Simulation summary

With OFR2, we obtain for NbAl<sub>2</sub>W<sub>12</sub> (I4/m, No. 87) an average DOS within approximately ±0.4 eV of the Fermi level of 0.525 states/eV per atom.
With DFT (r2SCAN), we obtain for a neutral O interstitial (O<sub>i</sub>) in La<sub>2</sub>CoCuO<sub>6</sub> (R-3, No. 148) (simulation box of 40 atoms) (remark: doubtful: the cells may be in different spin or electronic states, so their differences needn't come from the stated change) an average DOS within approximately ±0.4 eV of the Fermi level of 0.194 states/eV per atom, a spin polarisation near the Fermi level of 5.30 %, a net spin magnetic moment per cell of 4 μ_B and a largest local spin magnetic moment μ<sub>spin</sub> of 2.636 μ_B.
Calculations on Hf substituting for Ta (site 2 of 3) in TiTa3Mo4 (P4/mmm) (1 in 12) with DFT (r2SCAN) yield an average DOS within approximately ±0.4 eV of the Fermi level of 1.039 states/eV per atom.
Calculations on Zr6NiCl15 (Im-3m) with WC yield an average DOS within approximately ±0.4 eV of the Fermi level of 0.357 states/eV per atom.
With AM05, we obtain for SrPdSb (P6<sub>3</sub>/mmc, No. 194) an average DOS within approximately ±0.4 eV of the Fermi level of 0.695 states/eV per atom.
With DFT (r2SCAN), we obtain for Cl substituting for O (site 2 of 2) in V3MoO6 (R3) (1 in 24) (remark: doubtful) an average DOS within approximately ±0.4 eV of the Fermi level of 0.388 states/eV per atom, a spin polarisation near the Fermi level of 79.84 %, a net spin magnetic moment per cell of 13 μ_B and a largest local spin magnetic moment μ<sub>spin</sub> of 1.679 μ_B.
Calculations on a neutral Ga monovacancy (V<sub>Ga</sub>) in YbGa<sub>2</sub>Al<sub>2</sub> (I4/mmm, No. 139) (simulation box of 25 atoms) with SOGGA yield an average DOS within approximately ±0.4 eV of the Fermi level of 0.301 states/eV per atom.
Calculations on NbMoCo<sub>4</sub> (P-3m1, No. 164) with HSEsol yield an average DOS within approximately ±0.4 eV of the Fermi level of 0.544 states/eV per atom and a spin polarisation near the Fermi level of -13.76 %.
With DFT (LDA), we obtain for YbCu<sub>2</sub> (P6<sub>3</sub>/mmc, No. 194) an average DOS within approximately ±0.4 eV of the Fermi level of 0.482 states/eV per atom.
With MS-B86bl, we obtain for Bi substituting for Se (next to 3 Hf) in HfZrSe2Te2 (P-3m1) (1 in 16) an average DOS within approximately ±0.4 eV of the Fermi level of 0.233 states/eV per atom.
With DFT (PBEsol), we obtain for neutral interstitial O (O<sub>i</sub>) in BaSrZnAl (R3m, No. 160) (simulation box of 28 atoms) an average DOS within approximately ±0.4 eV of the Fermi level of 0.932 states/eV per atom.
With r2SCAN+D3(BJ)-ATM+SOC, we obtain for an As substitutional on Ge (As<sub>Ge</sub>) (site 1 of 3) in Ba<sub>2</sub>Mg<sub>3</sub>AlGe<sub>4</sub> (P-4m2, No. 115) (x_As = 12.5%) an average DOS within approximately ±0.4 eV of the Fermi level of 0.188 states/eV per atom.